Simulation summary

Ga2SnSe4 (Cccm) was studied in r2SCAN and r2SCAN+rVV10 (remark: has imaginary modes), where its electronic permittivity equals 9.68, its refractive index equals 3.11, its birefringence equals 0.109, its reflectance below the gap equals 0.264, its electronic polarisability equals 31.5 Å³ per formula unit and its highest polar longitudinal frequency equals 278 cm-1. PbCl2-type stannous chloride was studied in r2SCAN and r2SCAN+rVV10, where its electronic permittivity equals 4.73, its ionic permittivity equals 54.5, its refractive index equals 2.17, its birefringence equals 0.202, its reflectance below the gap equals 0.137 and its electronic polarisability equals 10.4 Å³ per formula unit. Within hybrid DFT (HSE06), K₃SiTe₃ (C2/m) is found to have an electronic permittivity of 4.46, a refractive index of 2.11, a birefringence of 0.087, a reflectance below the gap of 0.128 and an electronic polarisability of 32.7 Å³ per formula unit. Y₃VO₇ (C222₁) was studied in DFT (r2SCAN) (remark: has imaginary modes), where its electronic permittivity equals 5.22, its refractive index equals 2.29, its birefringence equals 0.097, its reflectance below the gap equals 0.153, its electronic polarisability equals 19.5 Å³ per formula unit and its highest polar longitudinal frequency equals 825 cm-1. AgZn₂GaO₄ (I-42m) was studied in DFT (r2SCAN), where its electronic permittivity equals 4.93, its ionic permittivity equals 4.99, its refractive index equals 2.22, its birefringence equals 0.030, its reflectance below the gap equals 0.144 and its electronic polarisability equals 13.6 Å³ per formula unit. BaCaCdSb₂ (Cmc2₁) was studied in r2SCAN and r2SCAN+rVV10, where its electronic permittivity equals 10.6, its ionic permittivity equals 7.18, its refractive index equals 3.25, its birefringence equals 0.090, its reflectance below the gap equals 0.280 and its electronic polarisability equals 29.8 Å³ per formula unit. Al2SnO5 (Cmcm) was studied in DFT (r2SCAN), where its electronic permittivity equals 3.25, its ionic permittivity equals 12.4, its refractive index equals 1.80, its birefringence equals 0.097, its reflectance below the gap equals 0.082 and its electronic polarisability equals 8.95 Å³ per formula unit. Within hybrid DFT (HSE06), AgFe(CO₃)₂ (R-3) is found to have an electronic permittivity of 3.74, a refractive index of 1.93, a birefringence of 0.279, a reflectance below the gap of 0.101 and an electronic polarisability of 12.4 Å³ per formula unit.